| Compound | Symmetry | Method | Bulk elastic modulus [GPa] |
|---|---|---|---|
| MgSc5Ni3Au3 | Imm2 | PET-OMat-S (machine-learned potential) | 96 |
| ordered Al0.8Ga0.2N | I-4 | PET-MAD-S 1.6 (machine-learned potential) | 194 |